Er2Fe12P7 (space group Pm)
functional: r2SCAN meta-GGA
shear modulus: 78.9 GPa
Young's modulus: 195 GPa
Poisson ratio: 0.23
density: 7.63 g/cm³
hydrostatic bulk modulus: 122 GPa
universal anisotropy index: 0.27

Ba3BiP (space group Pnma)
functional: r2SCAN+rVV10
shear modulus: 12.3 GPa
Young's modulus: 32.2 GPa
Poisson ratio: 0.31
density: 5.01 g/cm³
hydrostatic bulk modulus: 28.3 GPa
universal anisotropy index: 0.44

MoPd5 (space group P-62m)
functional: r2SCAN meta-GGA
shear modulus: 55.3 GPa
Young's modulus: 153 GPa
Poisson ratio: 0.38
density: 11.7 g/cm³
hydrostatic bulk modulus: 214 GPa
universal anisotropy index: 1.2

C28H40NiO2P2 (space group P-1)
functional: r2SCAN+rVV10
shear modulus: 4.7 GPa
Young's modulus: 12.1 GPa
Poisson ratio: 0.29
density: 1.33 g/cm³
hydrostatic bulk modulus: 9.3 GPa
universal anisotropy index: 3.2

ErMn4Al8 (space group I4/mmm)
functional: r2SCAN meta-GGA
shear modulus: 84.4 GPa
Young's modulus: 196 GPa
Poisson ratio: 0.16
density: 5.02 g/cm³
hydrostatic bulk modulus: 97.2 GPa
universal anisotropy index: 0.10

HfZrMo4 (space group F-43m)
functional: r2SCAN meta-GGA
shear modulus: 66.1 GPa
Young's modulus: 179 GPa
Poisson ratio: 0.35
density: 9.99 g/cm³
hydrostatic bulk modulus: 201 GPa
universal anisotropy index: 0.06

Hf3TaFe4 (space group P4/mmm)
functional: r2SCAN meta-GGA
shear modulus: 80.7 GPa
Young's modulus: 209 GPa
Poisson ratio: 0.30
density: 12.9 g/cm³
hydrostatic bulk modulus: 171 GPa
universal anisotropy index: 0.39

Ti2CoIr2PdAl2 (space group P-4m2)
functional: r2SCAN meta-GGA
shear modulus: 73.6 GPa
Young's modulus: 198 GPa
Poisson ratio: 0.34
density: 10.3 g/cm³
hydrostatic bulk modulus: 209 GPa
universal anisotropy index: 2.1

LuAuSi (space group P-6m2)
functional: r2SCAN meta-GGA
shear modulus: 70.6 GPa
Young's modulus: 176 GPa
Poisson ratio: 0.25
density: 11.7 g/cm³
hydrostatic bulk modulus: 111 GPa
universal anisotropy index: 0.30

Ag7SbSe6 (space group R3)
functional: r2SCAN meta-GGA
shear modulus: 7.2 GPa
Young's modulus: 20.8 GPa
Poisson ratio: 0.44
density: 7.10 g/cm³
hydrostatic bulk modulus: 54.1 GPa
universal anisotropy index: 7.6

YPdAuSn (space group F-43m)
functional: r2SCAN meta-GGA
shear modulus: 16.8 GPa
Young's modulus: 47.8 GPa
Poisson ratio: 0.43
density: 10.5 g/cm³
hydrostatic bulk modulus: 108 GPa
universal anisotropy index: 3.0

Ba2IrO3 (space group Immm)
functional: r2SCAN meta-GGA
shear modulus: 51.8 GPa
Young's modulus: 134 GPa
Poisson ratio: 0.30
density: 8.17 g/cm³
hydrostatic bulk modulus: 105 GPa
universal anisotropy index: 0.96

Ag2MgAlSe4 (space group I-4)
functional: r2SCAN+rVV10
shear modulus: 9.5 GPa
Young's modulus: 27.0 GPa
Poisson ratio: 0.42
density: 4.81 g/cm³
hydrostatic bulk modulus: 55.7 GPa
universal anisotropy index: 1.6

CaLa2CoO6 (space group P2_1/c)
functional: r2SCAN+U
shear modulus: 60.9 GPa
Young's modulus: 160 GPa
Poisson ratio: 0.32
density: 6.10 g/cm³
hydrostatic bulk modulus: 144 GPa
universal anisotropy index: 0.56

ZrSe5 (space group Cmcm)
functional: r2SCAN+rVV10
shear modulus: 14.0 GPa
Young's modulus: 36.3 GPa
Poisson ratio: 0.30
density: 5.11 g/cm³
hydrostatic bulk modulus: 25.0 GPa
universal anisotropy index: 13

C9H13NO2S (space group P2_1)
functional: r2SCAN+rVV10
shear modulus: 6.6 GPa
Young's modulus: 17.0 GPa
Poisson ratio: 0.28
density: 1.44 g/cm³
hydrostatic bulk modulus: 12.8 GPa
universal anisotropy index: 1.3